Q: What does r2SCAN+rVV10 give for Hf0.5Zr0.5O2:Al (Pca2₁, 6.25% cation-site substitution, 1.56% of O sites vacant for charge balance) (Hf15Zr15Al2O63 SQS supercell, one configuration, matched to the polar phase's (111) plane at +3% biaxial strain, own lowest-energy orientation) (remark: the best-oriented polar phase is strongly distorted)?
A: The effective coordination number of Al is 5.3, the mean bond length of Al is 1.921 Å, the effective coordination number of Hf is 6.4, the mean bond length of Hf is 2.131 Å, the effective coordination number of Zr is 6.3 and the mean bond length of Zr is 2.139 Å.

Q: What does r2SCAN+rVV10 give for Al0.83Sc0.17N in the flat-layer P6_3/mmc-type hexagonal structure (planarity imposed), 16.7% of cation sites occupied by Gd (0 GPa, Al32Sc8Gd8N48 quasirandom supercell, single configuration)?
A: The effective coordination number of Al is 4.1, the mean bond length of Al is 1.967 Å, the effective coordination number of Gd is 4.8, the mean bond length of Gd is 2.265 Å, the effective coordination number of Sc is 4.7 and the mean bond length of Sc is 2.114 Å.

Task: estimate the r2SCAN+rVV10 result for Be/Ge co-substituted wurtzite AlN with cation-site fractions of 4.17% Be and 4.17% Ge (0 GPa, Al44Be2Ge2N48 quasirandom supercell, single configuration).
Answer: effective coordination number of Al 4.0, mean bond length of Al 1.886 Å, effective coordination number of Be 4.0, mean bond length of Be 1.825 Å, effective coordination number of Ge 4.0 and mean bond length of Ge 1.871 Å

Q: What does r2SCAN+rVV10 give for w-Al0.75Sc0.25N with Mg at 12.5% of the metal sites and charge-balancing vacancies at 4.17% of the N sites (0 GPa, Al30Sc12Mg6N46 quasirandom supercell, single configuration)?
A: The effective coordination number of Al is 3.9, the mean bond length of Al is 1.894 Å, the effective coordination number of Mg is 3.6, the mean bond length of Mg is 2.044 Å, the effective coordination number of Sc is 3.8 and the mean bond length of Sc is 2.078 Å.

Task: estimate the r2SCAN+rVV10 result for layered hexagonal (held flat) AlN with Mg on 4.17% of the cation sites and Ti on 4.17% of the cation sites (stress-free, one quasi-random Al44Mg2Ti2N48 cell).
Answer: effective coordination number of Al 4.7, mean bond length of Al 1.948 Å, effective coordination number of Mg 4.9, mean bond length of Mg 2.064 Å, effective coordination number of Ti 4.8 and mean bond length of Ti 1.979 Å

Task: estimate the r2SCAN+rVV10 result for wurtzite AlN with Sr on 4.17% of the cation sites and Si on 4.17% of the cation sites (stress-free, one quasi-random Al44Sr2Si2N48 cell).
Answer: effective coordination number of Al 4.0, mean bond length of Al 1.895 Å, effective coordination number of Sr 4.0, mean bond length of Sr 2.334 Å, effective coordination number of Si 4.0 and mean bond length of Si 1.776 Å

Task: estimate the r2SCAN+rVV10 result for monoclinic ZrO2 of space group P21/c doped with Al (6.25% of cation sites) and Ga (6.25% of cation sites), compensated by vacancies on 3.12% of O sites (0 GPa, Zr28Al2Ga2O62 quasirandom supercell, single configuration).
Answer: effective coordination number of Al 5.1, mean bond length of Al 1.907 Å, effective coordination number of Zr 6.5, mean bond length of Zr 2.128 Å, effective coordination number of Ga 4.9 and mean bond length of Ga 1.949 Å

Task: estimate the r2SCAN+rVV10 result for oxygen-deficient, aluminum-doped HfO2 in the polar Pca21 structure (compensating vacancies on 3.12% of O sites, dopants on 12.5% of cation sites and filling adjacent cation layers one by one along the c axis) (supercell of Hf28Al4O62, σij = 0 for all components).
Answer: effective coordination number of Al 4.5, mean bond length of Al 1.849 Å, effective coordination number of Hf 6.5, mean bond length of Hf 2.120 Å, effective coordination number of O 3.1 and mean bond length of O 2.077 Å